DFT results

With DFT-PBE, we obtain for half-Heusler TaFeSb an isotropic shear modulus μ (Hill approximation) of 88.43 GPa, a Hill-averaged Young's modulus of 226.9 GPa, an elastic tensor component C11 of 325.5 GPa, an elastic tensor component C12 of 98.27 GPa and an elastic tensor component C44 of 74.73 GPa. With PET-OMAD-S (machine-learned potential), we obtain for Hf3Zr2N5 (R-3m) an isotropic shear modulus μ (Hill approximation) of 147.6 GPa, a Hill-averaged Young's modulus of 371.4 GPa, an elastic tensor component C11 of 438.9 GPa, an elastic tensor component C12 of 140.5 GPa, an elastic tensor component C13 of 187.8 GPa and an elastic tensor component C33 of 388.6 GPa. With DFT-PBEsol, we obtain for HgAs₂O₆ (P-31m, no. 162) an isotropic shear modulus μ (Hill approximation) of 42.10 GPa, a Hill-averaged Young's modulus of 114.7 GPa, an elastic tensor component C11 of 298.9 GPa, an elastic tensor component C12 of 145.8 GPa and an elastic tensor component C13 of 77.15 GPa. Calculations on CoPt₂Cu (P-6m2, no. 187) with EAM (force field) yield an isotropic shear modulus μ (Hill approximation) of 47.39 GPa, a Hill-averaged Young's modulus of 132.0 GPa, an elastic tensor component C11 of 297.4 GPa, an elastic tensor component C12 of 206.3 GPa, an elastic tensor component C13 of 153.7 GPa and an elastic tensor component C33 of 254.3 GPa.